Computed values

## MnFeGa₂F₁₀ [C2/m], +1.5% biaxial strain in the (001) plane
MACE-MPA-0 (machine-learned potential) results
cell volume per atom: 14 Å3/atom

## Sr₂ZrSnO₆ [P4/mmm]
SevenNet-0 (machine-learned potential) results
cell volume per atom: 14 Å3/atom

## TiPdSi₂ [Pmn2₁], +3% uniaxial strain along [100]
PET-MAD-S 1.6 (machine-learned potential) results
cell volume per atom: 14 Å3/atom

## In₂NSb [R3̄m]
GGA-PBE results
cell volume per atom: 21 Å3/atom